wurtzite zinc telluride(11-20) surface (P63mc) was studied in the study of adsorption in HSE06 (starting from r²SCAN's structures), where its adsorption energy of CO by HSE06 equals -0.16 eV.